Calculated properties

CdMg3O4 in Amm2 / PBEsol / orientationally averaged electronic relative permittivity ε_r,∞ 3.496 / isotropically averaged refractive index n(λ → ∞) 1.870
Fe1 Ni1, slab cut parallel to the (110) plane, ~9 Å slab cut parallel to {100} of the cubic parent structure, with Mn occupying the outermost Fe sites / PBEsol / mean NN distance 2.445 Å / vertical distance between the top and bottom atoms 7.346 Å / distance from a substituted site to the nearest host atom in the film 2.496 Å
Ni3Al5 in P4/mmm / PBEsol / cell length a 3.839 Å / c 6.907 Å
(11-20) Ag1 As1 Ba1 surface in P6₃/mmc, 11.4 Å thick / r2SCAN / computed E_g (direct) 0.331 eV
(100) monoclinic WP₂ surface, 11.2 Å thick / MACE-MPA-0 (machine-learned potential) / E_surf 1.61 J/m^2
Nb1 Se4 W1 in P-6m2, Nb_W⁰, 24 atoms per supercell, pure elements as reference / PBE (remark: doubtful: it includes the strain energy of another functional's geometry) / defect formation energy -0.82 eV
TiSnS4, (110) film, about 8 Å thick (on the ordered crystal's own axes), with Te for the outermost S / HSE06 / ionisation energy 6.00 eV
Cd1 Pb1 S1 Se1 in I-4m2 / PBE / electronic DOS in a window of about ±0.4 eV centered on the Fermi energy 0.148 states/eV per atom
(100) Al4 Ga1 N5 surface in C2/m, 8.4 Å thick / PBE / E_surf 3.83 J/m^2
Ta2O5 in P2/m / PBE / cell length a 3.871 Å / lattice constant b 3.891 Å / c 6.853 Å
Cs2InAlBr2Cl4 in I4/mmm / PBEsol / density ρ 3.751 g cm⁻³ / mean NN distance 2.719 Å / cell length a 7.498 Å / c 11.17 Å / mean shortest distance from Br to any other atom 2.541 Å / mean shortest distance from Cl to any other atom 2.324 Å
(001) Mn1 S1 surface in Fm-3m, 14.9 Å thick / LDA (remark: not the ground state) / computed E_g 0.00 eV
Cr1 Mo3 N4 in P-6m2 / r2SCAN (remark: doubtful) / computed E_g 0.00 eV
(11-20) Lu1 O3 Y1 surface in P3m1, 5.5 Å thick / HSE06@PBE / ionisation energy 5.24 eV
As1 Ga1 In1 Sb1 in R3m, Se_As, 25% Se doping / r2SCAN+D4 / electronic DOS in a window of about ±0.4 eV centered on the Fermi energy 0.151 states/eV per atom
(110) Al1 Nb1 Ru2 surface in P4/mmm, 6.5 Å thick / LDA / E_surf 2.65 J/m^2